First-principles data

orthorhombic Ti4AgAu5 (space group Cmmm) was studied in r2SCAN (remark: doubtful: the cells may be in different spin or electronic states, so their differences needn't come from the stated change), where its average nearest-neighbor distance around Ag (CN = 10) equals 2.862 Å.
Within PBEsol, monoclinic CuAg5Sn2Sb2 (space group Pm) is found to have an average nearest-neighbor distance around Ag (CN = 10) of 2.940 Å and an average nearest-neighbor distance around Cu (CN = 10) of 2.844 Å.